First-principles data

ordered Hf<sub>0.5</sub>Zr<sub>0.5</sub>Al (Amm2); DFT-r2SCAN; resistivity at 300 K: 27.2 μΩ cm
Nb<sub>2</sub>AlN (R-3m); BLYP; density of states within about 0.2 eV of the Fermi level: 0.721 states/eV per atom; mean Fermi velocity: 2.486 10⁵ m/s
Hg<sub>2</sub>ZnSSe<sub>2</sub> (P3m1); PET-MAD-S 1.6 (machine-learned potential); volume: 26.1 Å³/atom
silver gallium diselenide (R-3m); r2SCAN+D3(BJ); density of states within about 0.2 eV of the Fermi level: 0.229 states/eV per atom; mean Fermi velocity: 4.232 10⁵ m/s
tetragonal BeAg2GeS4 (No. 82); DFT (LDA) (remark: doubtful: it includes the strain energy of another functional's geometry); formation energy: -0.50 eV/atom
rhombohedral SrCaZrPbO6 (#146), -1.6% uniaxial strain along [1-100]; G0W0+BSE; binding energy of the lowest direct exciton: 0.505 eV; refractive index at 589 nm with excitons: 2.294
Zn<sub>4</sub>SbPN<sub>6</sub> (Cm); WC; computed smallest direct gap: 1.480 eV
rhombohedral CsK2CeCl6 (No. 146); DFT-r2SCAN; bulk modulus: 14 GPa